Calculated properties

Crystal & Space group & Case & Method & Remark & Theoretical smallest direct gap [eV] \\
\hline
GaAl4BN6 & Cm & - & LC-ωPBE & - & 10.56 \\
CaZn2O3 & P63mc & - & hybrid DFT (HSE06) & - & 2.935 \\
Cd$_7$S$_4$Se$_3$ & R3m, #160 & - & hybrid DFT (HSE06) & - & 1.614 \\
CuAl3As2Te2 & P-4m2 & - & r2SCANh & - & 1.700 \\
Li2HgSiS2Se2 & Fmm2 & - & HISS+SOC & - & 3.030 \\
tellurium(VI) oxide & P6$_3$22, #182 & - & DFT (r2SCAN) & doubtful: two programs disagree under PBEsol & 1.099 \\
AuAlS2 & Pccm & - & rev-vdW-DF2 & - & 1.792 \\
antifluorite sodium monosulfide & - & - & vdW-DF-C09 & - & 2.522 \\
KLiCdSe$_2$ & I-4m2, #119 & fixed KLiMgSe$_2$ cell & evGW0@r2SCAN & - & 2.882 \\
As2SSe2 & R-3m & - & DFT (r2SCAN) & - & 0.708 \\
Sr3S2Se & P-3m1 & - & HISS+SOC & - & 4.026 \\
Ga$_2$Al$_3$P$_5$ & I-4m2, #119 & - & DFT (PBEsol) & - & 1.515 \\